Computed values

formula & symmetry & functional & elastic shear modulus [GPa] & E [GPa] \\
\hline
LaI$_3$ & R$\bar{3}$c & r2SCAN & 7 & 18 \\
Rb$_2$In$_2$TeS$_3$ & C2/c & r2SCAN+rVV10 & 9 & 24 \\
Cs2In2O3 & P213 & r2SCAN+rVV10 & 20 & 52 \\
LiMnO$_4$ & Cmcm & r2SCAN & 23 & 56 \\